Calculated properties

DFT (r2SCAN) run on amorphous form of InGaZnO4, O atom (bonded to 1 In and 2 Ga; 3.99 Å from the defect) at interstitial H (charge -1; as H on metal; nearest metals Zn at 1.6 Å, In at 2.1 Å, Zn at 2.8 Å, In at 3.0 Å and Ga at 3.3 Å) (remark: such values missed their lab check; a learned potential made the glass; usually not the lowest form at this charge) finished: quadrupole coupling C_Q of ¹⁷O = 5.01 MHz, field-gradient asymmetry η = 0.65